First-principles data

crystal & symmetry & system & theory & remark & result & experimental value \\
\hline
RbMgBiCl$_6$ & P312, No. 149 & - & DFT-LDA & - & theoretical widest gap near the Fermi level 3.780 eV; theoretical gap between filled and empty levels 3.780 eV & - \\
WMo$_3$S$_3$Se$_5$ & Cm, No. 8 & neutral Mo monovacancy (VMo) (next to 4 S and 2 Se), 24-atom cell & HSE06+D3(BJ) & - & theoretical widest gap near the Fermi level 0.452 eV; theoretical gap between filled and empty levels 0.452 eV & - \\
Au$_4$Hf$_2$ZrSn$_4$ & Fmm2, No. 42 & substitutional Bi on the Sn site (BiSn) (site 1 of 2), 1 in 12 & DFT-LDA & - & theoretical widest gap near the Fermi level 0.417 eV; theoretical gap between filled and empty levels 0.000 eV & - \\
ZrSn2Se6 & P-3m1 & - & HSE06+D3(BJ) & - & theoretical widest gap near the Fermi level 0.825 eV; theoretical gap between filled and empty levels 0.825 eV & - \\
Br4 Cs2 I2 Pd1 & I4/mmm & - & HSE06 hybrid DFT & - & theoretical widest gap near the Fermi level 1.483 eV; theoretical gap between filled and empty levels 1.483 eV & - \\
CaMn$_2$As$_2$ & P$\bar{3}$m1, No. 164 & - & HISS & - & theoretical widest gap near the Fermi level 1.511 eV; theoretical gap between filled and empty levels 1.511 eV; largest spin moment on one atom 4.548 μB & - \\
Sr$_3$Ti$_2$SnO$_9$ & P$\bar{3}$m1, No. 164 & - & DFT (PBEsol) & - & theoretical widest gap near the Fermi level 2.588 eV; theoretical gap between filled and empty levels 2.588 eV & - \\
Al$_3$P$_2$Sb & P3m1, No. 156 & substitutional S on the P site (SP) (site 1 of 2), 1 in 18 & revTPSS & - & theoretical widest gap near the Fermi level 0.246 eV; theoretical gap between filled and empty levels 0.000 eV & - \\
Zr3SSe5 & P3m1 & - & r2SCAN+rVV10 & - & theoretical widest gap near the Fermi level 0.646 eV; theoretical gap between filled and empty levels 0.646 eV & - \\
Ga$_4$P$_2$AsSb & Pm, No. 6 & - & HSE06 hybrid DFT & - & theoretical widest gap near the Fermi level 0.674 eV; theoretical gap between filled and empty levels 0.674 eV & - \\
Ga$_2$Al$_2$P$_3$Sb & Pm, No. 6 & substitutional B on the Ga site (BGa) (next to 3 P and 1 Sb), 1 in 8 & evGW0@r2SCAN & - & theoretical widest gap near the Fermi level 0.986 eV; theoretical gap between filled and empty levels 0.986 eV & - \\
beta-Ge$_3$N$_4$ & - & substitutional Ta on the Ge site (TaGe), 1 in 12 & HISS & - & theoretical widest gap near the Fermi level 3.070 eV; theoretical gap between filled and empty levels 0.927 eV; net spin moment of the cell 1 μB; largest spin moment on one atom 0.399 μB & - \\
alpha-NbO$_2$ & - & neutral H in an interstitial position ($\mathrm{H_{i}}$), 48-atom cell & DFT (PBEsol) & - & theoretical widest gap near the Fermi level 0.221 eV; theoretical gap between filled and empty levels 0.000 eV & undoped NbO2 (I41/a): band gap 0.88 eV \\
β-GaS & P63/mmc & - & HSE06+D3(BJ) & - & theoretical widest gap near the Fermi level 2.397 eV; theoretical gap between filled and empty levels 2.397 eV & band gap 2.5 eV \\
Na2YScSe4 & P2/m & neutral Y vacancy, 32-atom cell & r2SCAN+D3(BJ) & doubtful: the moment doesn't fit the electron count, so bands are partly filled on this k-mesh & theoretical widest gap near the Fermi level 1.770 eV; theoretical gap between filled and empty levels 0.000 eV & - \\
SrSnO3 & Imma & Rb substituting for Sr, 1 in 6 & HSE06 hybrid DFT & - & theoretical widest gap near the Fermi level 3.205 eV; theoretical gap between filled and empty levels 0.000 eV & undoped SrSnO3 (perovskite, Pnma): optical gap 4.06 eV \\